{"compound": "yttrium copper tin sulfide Y₃CuSnS₇", "space_group": "P6₃, #173", "method": "r²SCAN", "elastic tensor component C11 [GPa]": 115, "elastic tensor component C12 [GPa]": 41.1, "elastic tensor component C13 [GPa]": 47.8, "elastic tensor component C33 [GPa]": 79.6, "elastic tensor component C44 [GPa]": 31.6}
{"compound": "Ga₂GeO₄", "space_group": "Ama2, #40", "system": "conduction electrons", "method": "r²SCAN with spin–orbit coupling", "thermoelectric power at 600 K and a carrier density of 1e+18 cm⁻³ [μV K⁻¹]": -752, "thermoelectric power at 600 K and a carrier density of 1e+19 cm⁻³ [μV K⁻¹]": -554, "thermoelectric power at 600 K and a carrier density of 1e+20 cm⁻³ [μV K⁻¹]": -359, "thermoelectric power at 600 K and a carrier density of 1e+21 cm⁻³ [μV K⁻¹]": -184}